crystal, space group, case, functional, result, measured
Mo6SbTe8, R-3, -, DFT (PBE), V/N 25.6 Å³ per atom, -
bcc Nb, -, -, DFT (LDA), incompressibility 196 GPa, "bulk modulus = 169 GPa (298 K, isothermal, ultrasonic)"
tetragonal FePdNiPt, P4/mmm, "+2.4% (001) biaxial strain, out-of-plane dimension fixed", DFT (PBEsol), magnetic moment per atom 1.14 μB per atom, -
KLiTa2O6, R3, at 9 GPa, DFT (PBEsol), V/N 11.3 Å³ per atom, -